First-principles data

An interstitial Cu atom in PbZrO<sub>4</sub> in P2/c was studied in r2SCAN, where its E<sub>b</sub> of one added Cu atom equals -1.13 eV, its relaxation volume of one Cu interstitial equals 23.6 Å3 and its Cu-induced change in net cell magnetic moment (one atom added) equals 1 μ_B.

An interstitial Cu atom in Rb<sub>8</sub>Hg<sub>2</sub>In<sub>5</sub>VTe<sub>16</sub> in P-42m was studied in r2SCAN+rVV10, where its E<sub>b</sub> of one added Cu atom equals 0.07 eV, its relaxation volume of one Cu interstitial equals 5.3 Å3 and its Cu-induced change in net cell magnetic moment (one atom added) equals 1 μ_B.

Within r2SCAN, an interstitial Cu atom in Gd<sub>4</sub>Cr<sub>4</sub>SiO<sub>20</sub> in I4<sub>1</sub>/amd (remark: may include the filling of a band) is found to have an E<sub>b</sub> of one added Cu atom of -0.02 eV.

Within r2SCAN+rVV10, interstitial Cu in Rb8Hg4AlVSi2Te16 in P-42m is found to have an E<sub>b</sub> of one added Cu atom of 0.19 eV, a relaxation volume of one Cu interstitial of 12.4 Å3 and a Cu-induced change in net cell magnetic moment (one atom added) of 1 μ_B.

Interstitial Cu in Hg2GeTe2Se2 in C2 was studied in r2SCAN+rVV10 (remark: in a cell of 14 atoms, may include the filling of a band), where its E<sub>b</sub> of one added Cu atom equals -0.40 eV.

An interstitial Cu atom in Cd<sub>14</sub>GeSe<sub>16</sub> in Cm was studied in r2SCAN+rVV10 (remark: may include the filling of a band), where its E<sub>b</sub> of one added Cu atom equals 0.11 eV.

An interstitial Cu atom in InN was studied in r2SCAN, where its E<sub>b</sub> of one added Cu atom equals -2.63 eV, its relaxation volume of one Cu interstitial equals 12.6 Å3 and its Cu-induced change in net cell magnetic moment (one atom added) equals 0.00 μ_B.

Within r2SCAN+rVV10, interstitial Cu in LiInHf2S6 in I41/amd (remark: may include the filling of a band) is found to have an E<sub>b</sub> of one added Cu atom of -0.06 eV.

Interstitial Cu in Mg3In28CrN32 in P3m1 was studied in r2SCAN (remark: may include the filling of a band), where its E<sub>b</sub> of one added Cu atom equals -0.88 eV.